DFT results

formula & case & functional & remark & result \\
\hline
bare W(110) slab & Si atom (in H7NSi3; bonded to 2 H and N, and to 2 W of the surface; Si-N 1.83 Å, Si-surface W 2.51 to 2.70 Å) of reacted trisilylamine (split into H8NSi3 (on W) and H (on W)), coverage 0.88 × 10¹⁴ cm⁻² & PBEsol ΔSCF on r2SCAN+rVV10 geometries & its lab check passed, but had no case like this; other products may be lower & core-level Si 2p3/2 binding energy (from the Fermi level, calibrated to one measured line) 100.15 eV \\
a-SiO2 (4.1 OH/nm²) & Si atom (in a molecule with no bond to the surface; bonded to N and 3 C) of intact adsorbed SiMe3(NMe2), coverage 0.69 × 10¹⁴ cm⁻² & PBEsol ΔSCF on r2SCAN+rVV10 geometries & its lab check passed, but had no case like this; one small patch, and a learned potential made the glass; the surface is metastable, as it has a lower form & core-level Si 2p3/2 binding energy (from the vacuum level of the adsorbate-free surface, calibrated to one measured line) 105.94 eV; core-level Si 2p3/2 binding-energy shift (relative to the substrate's own line) -2.64 eV \\
bare (010) surface of NiSi (space group Pnma, b < a and b < c) & Si atom (bonded to 3 C and Cl) of intact adsorbed SiMe3Cl, coverage 0.89 × 10¹⁴ cm⁻² & PBEsol ΔSCF on r2SCAN+rVV10 geometries & its lab check passed, but had no case like this; the thin slab distorts; the surface is metastable, as it has a lower form; at best metastable, as a reacted form is lower; the hole is probably overscreened in this small cell & core-level Si 2p3/2 binding energy (from the Fermi level, calibrated to one measured line) 101.46 eV; core-level Si 2p3/2 binding-energy shift (relative to the substrate's own line) 1.70 eV \\
H-terminated Si0.5Ge0.5(100)-(2×1) (one H per dimer atom) & surface Si atom (bonded to 3 Ge, and to Si of the adsorbate; 0.1 Å above the adsorbate-free surface's top heavy atom) beside the adsorbed product of the step Si-H* + SiMe3(NMe2) → Si-SiMe3* + HNMe2, coverage 0.82 × 10¹⁴ cm⁻² & r2SCAN ΔSCF on r2SCAN+rVV10 geometries & its lab check passed, but had no case like this; one random arrangement of the alloy; the product may have lower forms & core-level Si 2p3/2 binding energy (from the vacuum level of the adsorbate-free surface, calibrated to one measured line) 103.82 eV; core-level Si 2p3/2 binding-energy shift (relative to the substrate's own line) -0.13 eV; initial-state part of the Si 2p3/2 shift (relative to the substrate's own line) -0.20 eV; final-state (screening) part of the Si 2p3/2 shift (relative to the substrate's own line) 0.07 eV \\
bare (100)-oriented silicon surface with asymmetric dimers in a primitive (2×2) pattern & surface Si atom (bonded to 3 Si, and to As of the adsorbate; 0.2 Å below the adsorbate-free surface's top heavy atom) beside reacted AsH3 (split into AsH2 (on Si) and H (on Si)), coverage 0.85 × 10¹⁴ cm⁻² & HSE06 ΔSCF on r2SCAN+rVV10 geometries & its lab check passed, but had no case like this; other products may be lower & core-level Si 2p3/2 binding energy (from the vacuum level of the adsorbate-free surface, calibrated to one measured line) 104.22 eV; core-level Si 2p3/2 binding-energy shift (relative to the substrate's own line) -0.07 eV \\
distorted cubic TaN(100) without adsorbates & Si atom (in C3H10NSi; bonded to N and 3 C) of reacted SiMe3(NHSiMe3) (split into C3H10NSi (on Ta) and C3H9Si (on Ta)), coverage 0.65 × 10¹⁴ cm⁻² & r2SCAN ΔSCF on r2SCAN+rVV10 geometries & its lab check passed, but had no case like this; the thin slab distorts; the surface is metastable, as it has a lower form; the slab is probably too thin, so it may be 0.4 eV off; other products may be lower & core-level Si 2p3/2 binding energy (from the Fermi level, calibrated to one measured line) 101.16 eV \\
bare Cu(100) slab & Si atom (in C3H9Si; bonded to 3 C, and to 2 Cu of the surface) of the adsorbed product of the step SiMe3(NMe2) → SiMe3* + NMe2*, coverage 0.99 × 10¹⁴ cm⁻² & PBEsol ΔSCF on r2SCAN+rVV10 geometries & its lab check passed, but had no case like this; the product may have lower forms & core-level Si 2p3/2 binding energy (from the Fermi level, calibrated to one measured line) 99.69 eV \\
bare Mo(110) slab & Si atom (bonded to O and 3 C) of intact adsorbed SiMe3(OMe), coverage 0.89 × 10¹⁴ cm⁻² & PBEsol ΔSCF on r2SCAN+rVV10 geometries & its lab check passed, but had no case like this; the hole is probably overscreened in this small cell & core-level Si 2p3/2 binding energy (from the Fermi level, calibrated to one measured line) 101.61 eV \\
clean C54-TiSi2(001) & surface Si atom (bonded to 4 Ti, and to Ge of the adsorbate; 0.1 Å above the adsorbate-free surface's top heavy atom) beside reacted GeH4 (split into GeH3 (on Si and Ti) and H (on Si and Ti)), coverage 0.64 × 10¹⁴ cm⁻² & RPBE ΔSCF on r2SCAN+rVV10 geometries & its lab check passed, but had no case like this; the thin slab distorts; the surface is metastable, as it has a lower form; other products may be lower & core-level Si 2p3/2 binding energy (from the Fermi level, calibrated to one measured line) 99.39 eV; core-level Si 2p3/2 binding-energy shift (relative to the substrate's own line) 0.31 eV \\
NH2/NH-terminated β-Si3N4(0001) with 6.0 NH2 nm⁻² and 6.0 NH nm⁻² & Si atom (in C4H12NSi; bonded to 2 H and N, and to N of the surface) of the adsorbed product of the step N-H* + SiH2(NHtBu)2 → N-SiH2(NHtBu)* + tBuNH2, coverage 0.67 × 10¹⁴ cm⁻² & r2SCAN ΔSCF on r2SCAN+rVV10 geometries & its lab check passed, but had no case like this; the product may have lower forms & core-level Si 2p3/2 binding energy (from the vacuum level of the adsorbate-free surface, calibrated to one measured line) 105.12 eV; core-level Si 2p3/2 binding-energy shift (relative to the substrate's own line) 0.45 eV; initial-state part of the Si 2p3/2 shift (relative to the substrate's own line) -0.03 eV; final-state (screening) part of the Si 2p3/2 shift (relative to the substrate's own line) 0.48 eV \\
bare TiN(100) surface & Si atom (bonded to 2 H, and to Ti of the surface) of intact adsorbed SiH2I2, coverage 0.86 × 10¹⁴ cm⁻² & RPBE ΔSCF on r2SCAN+rVV10 geometries & its lab check passed, but had no case like this; partly dissociated, with a bond stretched by over 18% & core-level Si 2p3/2 binding energy (from the Fermi level, calibrated to one measured line) 99.75 eV \\
clean α-Al2O3(0001) slab & Si atom (in CH3Cl2Si; bonded to C and 2 Cl, and to O of the surface) of reacted SiMeCl3 (split into CH3Cl2Si (on Al and O) and Cl (on Al)), coverage 0.73 × 10¹⁴ cm⁻² & HSE06 ΔSCF on r2SCAN+rVV10 geometries & its lab check passed, but had no case like this; other products may be lower & core-level Si 2p3/2 binding energy (from the vacuum level of the adsorbate-free surface, calibrated to one measured line) 108.10 eV \\
bare CoSi2(111), ending in a Si-Co-Si trilayer & surface Si atom (bonded to 3 Co and Si, and to Mo of the adsorbate; 0.1 Å above the adsorbate-free surface's top heavy atom) beside intact adsorbed Mo(CO)6, coverage 0.91 per nm² & r2SCAN ΔSCF on r2SCAN+rVV10 geometries & its lab check passed, but had no case like this; at best metastable, as a reacted form is lower & core-level Si 2p3/2 binding energy (from the Fermi level, calibrated to one measured line) 99.02 eV; core-level Si 2p3/2 binding-energy shift (relative to the substrate's own line) -0.37 eV; initial-state part of the Si 2p3/2 shift (relative to the substrate's own line) -0.13 eV; final-state (screening) part of the Si 2p3/2 shift (relative to the substrate's own line) -0.24 eV \\
gaseous (hexafluoroacetylacetonato)(vinyltrimethylsilane)copper (Cu(hfac)(vtms)) & Si atom (bonded to 4 C), isolated molecule & RPBE ΔSCF on r2SCAN+rVV10 geometries & its lab check passed, but lacked some of these elements & core-level Si 2p3/2 binding energy (from the vacuum level, calibrated to one measured line) 105.89 eV; core-level Si 2p3/2 binding-energy shift (relative to Si bonded to 4 H in gaseous SiH4) -1.21 eV \\
gaseous hydroxytrimethylsilane (SiMe3(OH)) & Si atom (bonded to O and 3 C), molecule in vacuo & r2SCAN ΔSCF on r2SCAN+rVV10 geometries & - & core-level Si 2p3/2 binding energy (from the vacuum level, calibrated to one measured line) 106.47 eV; core-level Si 2p3/2 binding-energy shift (relative to Si bonded to 4 H in gaseous SiH4) -0.63 eV; initial-state part of the Si 2p3/2 shift (relative to Si bonded to 4 H in gaseous SiH4) -0.29 eV; final-state (screening) part of the Si 2p3/2 shift (relative to Si bonded to 4 H in gaseous SiH4) -0.34 eV \\
gaseous silicon dichloride (SiCl2) & Si atom (bonded to 2 Cl), molecule in vacuo & r2SCAN ΔSCF on r2SCAN+rVV10 geometries & - & core-level Si 2p3/2 binding energy (from the vacuum level, calibrated to one measured line) 109.23 eV; core-level Si 2p3/2 binding-energy shift (relative to Si bonded to 4 H in gaseous SiH4) 2.13 eV; initial-state part of the Si 2p3/2 shift (relative to Si bonded to 4 H in gaseous SiH4) 2.31 eV; final-state (screening) part of the Si 2p3/2 shift (relative to Si bonded to 4 H in gaseous SiH4) -0.18 eV \\